When Bi6Ag3PtNi2 (R-3, #148) (+1% biaxial strain in the (0001) plane, other dimensions held) is calculated with WC, the average DOS within approximately ±0.4 eV of the Fermi level is 0.421 states/eV per atom.